* Cd4Te3Se [Pmm2]: r2SCAN Fröhlich α for holes 0.70, Fröhlich α for electrons 0.31
* ZnTiF6 [R-3]: r2SCAN Fröhlich α for holes 7.8, Fröhlich α for electrons 14
* YAl<sub>7</sub>N<sub>8</sub> [Cm, #8]: r2SCAN Fröhlich α for holes 3.1, Fröhlich α for electrons 0.69
* FeSi-type ruthenium monosilicide [P2<sub>1</sub>3, #198]: r2SCAN Fröhlich α for holes 0.20, Fröhlich α for electrons 0.24
* Y<sub>6</sub>WO<sub>12</sub> [R-3, #148]: r2SCAN Fröhlich α for holes 5.1, Fröhlich α for electrons 8.2
* wurtz-kesterite Ag<sub>2</sub>ZnSiS<sub>4</sub>: r2SCAN Fröhlich α for holes 1.1, Fröhlich α for electrons 0.54
* kyawthuite (bismuth antimonate): r2SCAN Fröhlich α for holes 4.3, Fröhlich α for electrons 2.4
* boron disulfide (BS<sub>2</sub>) [P2<sub>1</sub>/c, #14]: r2SCAN Fröhlich α for holes 0.32, Fröhlich α for electrons 0.20